Calculated properties

Q: What does MACE-MPA-0 (machine-learned potential) give for NiSi (Pmmn) (+2.4% uniaxial strain along [010], other dimensions held) (remark: doubtful: it relaxed to a cell whose proportions differ from the given one's by over 8%)?
A: The strain energy is 4.223 meV per atom and the tension-positive uniaxial stress is 4.749 GPa.

Q: What does r2SCAN meta-GGA give for ordered Sc$_{0.5}$In$_{0.5}$N (P4/mmm) (-3% uniaxial strain along [110])?
A: The strain energy is 10.49 meV per atom and the tension-positive uniaxial stress is -9.476 GPa.

Q: What does revPBE give for Ir$_{2}$GeSi$_{2}$ (I4/mmm) (+0.75% biaxial strain in the (001) plane)?
A: The DOS within ~0.2 eV of E$_{F}$ is 0.398 states/eV per atom.

Q: What does DFT (PBEsol) give for CuIn2 (I4/mmm)?
A: The cell volume per atom is 19.6 Å³/atom.